Calculated properties

With r2SCAN with spin–orbit coupling, we obtain for sodium germanate (Na$_{2}$GeO$_{3}$) [Cmc2$_{1}$] a valence spin splitting of 0.00 meV and a conduction spin splitting of 0.00 meV. With r2SCAN, we obtain for intermetallic Sr$_{5}$Pd$_{2}$Au [I4/mcm] a formation energy of -0.55 eV/atom.